Computed values

* Ga2InAs2Sb(100) in I-4m2, 6.3 Å thick layer: LDA (remark: doubtful: it includes the strain energy of another functional's geometry) surface energy 0.73 J/m²
* AlGa3P3Sb(11-20) in R3m, 6.0 Å thick layer: sX-LDA (remark: doubtful: it includes the strain energy of another functional's geometry) surface energy 0.86 J/m²
* NbCs2SeCl5(100) in I4mm, 10.9 Å thick layer: r2SCAN surface energy 0.11 J/m²
* RhFe5(100) in C2/m, 12.9 Å thick layer: r2SCAN+rVV10 (remark: doubtful: it includes the strain energy of another functional's geometry) surface energy 2.82 J/m²
* Sc4RhNi2 in R-3m, (0001) surface, 7.2 Å film: r2SCAN surface energy 1.06 J/m²
* ZnRhRuTi(110) in P4mm, 8.6 Å thick layer: r2SCAN+SOC surface energy 2.24 J/m²
* CoFeLa2O6(11-20) in R-3, 5.4 Å thick layer: PBEsol surface energy 1.01 J/m²
* Ta5Mo4Ni in P4/mmm, (110) surface, 9.0 Å film: BEEF-vdW (remark: doubtful: it includes the strain energy of another functional's geometry) surface energy 2.67 J/m²
* AlCu4Y5(110) in P4/mmm, 7.3 Å thick layer: PBEsol surface energy 1.25 J/m²
* KNaZnO2 in C2/c, (010) surface, 9.6 Å film: PBEsol+U (remark: doubtful: it includes the strain energy of another functional's geometry) surface energy 0.69 J/m²
* GaAl2P2Sb in I-4m2, (100) surface, 6.0 Å film: PBEsol surface energy 0.80 J/m²
* Mg4Ca3(0001) in P63/m, 10.9 Å thick layer: PET-OMat-S (machine-learned potential) surface energy 0.48 J/m²